Calculated properties

Q: What does DFT (LDA) give for monoclinic MgZnGe2O4 (Pm) (Pm ordering, 58% unlike pairs) (remark: doubtful: it includes the strain energy of another functional's geometry)?
A: The total energy with respect to the Pm configuration with 50% unlike-atom pairs is -74.10 meV/atom.

Task: estimate the r2SCAN+D3(BJ) result for Sn4S5Se3 (Pm) (Pm order with 54% unlike pairs).
Answer: total energy with respect to the Pm configuration with 50% unlike-atom pairs 0.647 meV/atom

Task: estimate the PET-MAD-S 1.6 (machine-learned potential) result for monoclinic InGa2As3 (Pm) (Pm ordering, 44% unlike pairs).
Answer: total energy with respect to the Pm configuration with 50% unlike-atom pairs -1.965 meV/atom

Q: What does DFT (LDA) give for BAlSbAs (P1) (remark: doubtful: it includes the strain energy of another functional's geometry)?
A: The total energy with respect to the Pm configuration with 50% unlike-atom pairs is -55.79 meV/atom.